We ran r²SCAN on amorphous Fe68B21Si11 (remark: a learned potential made the glass) and found that its mass density is 6.914 g/cc, its mean coordination is 11.9, its average bond length is 2.449 Å and its formation energy E_f is -0.0462 eV atom⁻¹.
When melt-quenched amorphous TiTaOx (Ti:Ta = 64:36) is calculated with r²SCAN (remark: a learned potential made the glass), the static relative permittivity is 25.4.
We ran r²SCAN on melt-quenched amorphous Si-Al-Ca-O-N (cation ratio Si:Al:Ca = 62:26:12, N/(N+O) = 0.17) (remark: a learned potential made the glass) and found that its static relative permittivity is 6.44.
We ran r2SCAN with HSE06's shift on melt-quenched amorphous Ge–Si–Te–Se (26 at.% Ge, 18 at.% Si, 19 at.% Te and 37 at.% Se) (remark: a learned potential made the glass) and found that its real part of the refractive index at 1550 nm is 3.018.
When melt-quenched amorphous hafnium magnesium oxide (Mg/(Hf+Mg) = 0.1) is calculated with r²SCAN (remark: a learned potential made the glass), the static relative permittivity is 19.5.
We ran HSE on melt-quenched amorphous Ga–Ge–Si–Se (6 at.% Ga, 33 at.% Ge, 17 at.% Si and 44 at.% Se) (remark: a learned potential made the glass) and found that its computed energy gap excluding band tails is 1.95 eV.
When melt-quenched amorphous AlSrZnOx (Al:Sr:Zn = 72:17:11) is calculated with r2SCAN+rVV10 (remark: a learned potential made the glass), the mass density is 3.609 g/cc, the modulus of elasticity is 111 GPa, the mean cation coordination number is 4.79, the average bond length is 2.007 Å and the formation energy E_f is -3.09 eV atom⁻¹.
When melt-quenched amorphous AlHfZrSiOx (Al:Hf:Zr:Si = 44:34:12:10) is calculated with r2SCAN with HSE06's shift (remark: a learned potential made the glass), the computed E_Tauc is 5.67 eV and the real part of the refractive index at 633 nm is 1.879.
When melt-quenched amorphous Ge–As–Sb–Se (25 at.% Ge, 14 at.% As, 17 at.% Sb and 44 at.% Se) is calculated with r²SCAN (remark: a learned potential made the glass), the static relative permittivity is 20.8.
We ran r2SCAN+rVV10 on melt-quenched amorphous aluminum titanium oxide (Ti/(Al+Ti) = 0.24) (remark: a learned potential made the glass) and found that its mass density is 3.393 g/cc, its modulus of elasticity is 147 GPa, its mean cation coordination number is 4.93, its average bond length is 1.850 Å and its formation energy E_f is -3.23 eV atom⁻¹.
We ran r²SCAN on melt-quenched amorphous LaNbSiTeOx (La:Nb:Si:Te = 40:36:17:7) (remark: a learned potential made the glass) and found that its static relative permittivity is 19.4.
When amorphous Zr57Si26Hf17 oxide is calculated with r²SCAN (remark: a learned potential made the glass), the static relative permittivity is 17.9.
When a-Fe–Ta–W–B (55 at.% Fe, 12 at.% Ta, 11 at.% W and 22 at.% B) is calculated with r²SCAN (remark: a learned potential made the glass), the mass density is 10.76 g/cc, the mean coordination is 12.0, the average bond length is 2.543 Å and the formation energy E_f is 0.0540 eV atom⁻¹.
We ran r²SCAN on melt-quenched amorphous SnInZnZrOx (Sn:In:Zn:Zr = 29:28:26:17) (remark: a learned potential made the glass) and found that its static relative permittivity is 15.9.
When melt-quenched amorphous SiZrTiBOx (Si:Zr:Ti:B = 73:12:9:6) is calculated with r²SCAN (remark: a learned potential made the glass), the static relative permittivity is 5.43.
When melt-quenched amorphous silicon aluminum oxide (Al/(Si+Al) = 0.06) is calculated with r²SCAN (remark: a learned potential made the glass), the computed energy gap including band tails is 5.14 eV.